Calculated properties

1. α-quartz O2Si, Pb_Si center, charge 0, atom: O with 1 Si at 1.62 Å and 1 Pb at 2.01 Å, 2.0 Å from the defect: r²SCAN QTAIM atomic charge of O in the ground state -1.33 e, shift in the QTAIM atomic charge of O from its value in the defect-free crystal 0.29 e
2. clean α-Al2O3(0001) surface, surface O atom (bonded to 3 Al, and to Al of the adsorbate; level with the adsorbate-free surface's top heavy atom; one of 3 alike) beside reacted AlHMe2 (split into CH3Al (on O), H (on Al) and CH3 (on Al)), coverage 0.73 per nm²: r2SCAN on r2SCAN+rVV10 geometries (remark: other products may be lower) atoms-in-molecules (AIM) charge on O in the ground state -1.70 e, Bader atomic charge q(O) in the core-hole final state, hole charge counted -0.98 e, initial-state O 1s CLS range over like atoms (max − min) 0.25 eV
3. monoclinic HfO2 [#14], N_i center, charge +3: r²SCAN O Bader charge (one atom, 3.3 Å from the defect center) -1.35 e, O Bader charge (one atom, 4.2 Å from the defect center) -1.32 e, O Bader charge (one atom, 4.4 Å from the defect center) -1.31 e